DFT results

Cs2Na2Mg4SbAs3 (I4mm) by HSE06 hybrid DFT (remark: doubtful: it includes the strain energy of another functional's geometry) → energy of mixing from CsNaMg2Sb2 and CsNaMg2As2 in the P4mm structure -6.273 meV/atom
Mg4Na2Cs2Sb3As (I4mm) by r2SCAN+rVV10 (remark: doubtful: it includes the strain energy of another functional's geometry) → energy of mixing from CsNaMg2Sb2 and CsNaMg2As2 in the P4mm structure 16.39 meV/atom